Ga4Al4Se7S (space group P3m1), at 3 gigapascals
functional: rVV10
volume: 23 Å3/atom